DFT results

When CuMn2Nd2Ge4 (#21) is calculated with DFT (r2SCAN), the volume is 20.2 Å³ per atom.